First-principles data

## SnGeSi22 [P1]
r2SCAN results
remark: doubtful: it includes the strain energy of another functional's geometry
E_form: 0.03 eV atom⁻¹

## Sb2Se2Te [R3m], neutral Se monovacancy (V_Se) (6-fold site), 35-atom cell, chemical potentials of the pure elements
PBE+D3(BJ) results
formation energy: 1.91 eV

## ZrPtS2Se2 [Pm], 2D sheet, layer count 2
HSE06@PBE results
remark: doubtful
E_vac − E_CBM: 4.56 eV

## Mg3F2Br4 [I4/mmm], S substituting for Br (S_Br), substitution level 1/16
r2SCAN results
remark: doubtful: it includes the strain energy of another functional's geometry
substitution energy: 2.21 eV

## SrCuSb [P63/mmc], (11-20) surface, 6.7 Å film
PBEsol results
mean NN distance: 2.735 Å
z_max − z_min of the slab's atomic positions: 4.774 Å
closest atom–atom distance: 2.480 Å

## 2H-CuInO2 [P63/mmc], neutral interstitial In (In_i), 32-atom cell, chemical potentials of the pure elements
SevenNet-0 (machine-learned potential) results
formation energy: 1.12 eV

## bct C (101) [I4/mmm], hydrogen-terminated film, 6.5 Å thick
r²SCAN+D4 results
ionization potential: 3.30 eV

## zincblende GaAs (110), slab thickness = 8.1 Å
PET-OMAD-S (machine-learned potential) results
surface energy per unit area: 0.64 J/m2
observed: surface energy 0.76 J/m² (single crystal, (110) face, double cantilever beam)

## ordered Zr0.5Ti0.5Pb [Pmma], W substituting for Ti (W_Ti), x_W = 25%
TPSS results
density of states within about 0.4 eV of the Fermi energy: 0.715 states/eV per atom

## Bi2InSbTe3Se3, neutral Se on the Te site (Se_Te) (next to 1 Bi and 2 In) in a sheet, 20-site supercell
PBE results
remark: doubtful
E_vac − E_CBM: 4.80 eV

## ordered AlP0.75As0.25 [Amm2]
HSE06 results
calculated largest energy gap near the Fermi level: 2.052 eV
calculated E_LUMO − E_HOMO: 2.052 eV

## Y3Sb2As [Immm]
PBE results
E_form: -1.28 eV atom⁻¹

## TiPdSi2 [Pmn21]
PBE results
density of states within about 0.2 eV of the Fermi energy: 0.410 states/eV per atom

## ordered Cd0.25Hg0.75Te [P-43m]
PET-OMAD-S (machine-learned potential) results
incompressibility: 38 GPa

## MgAl4 (10-11) [R-3m], slab thickness = 10.1 Å
MEAM (force field) results
surface energy per unit area: 0.79 J/m2

## Ga2AlPAs2 [I-4m2]
PBE results
calculated electronic band gap: 1.39 eV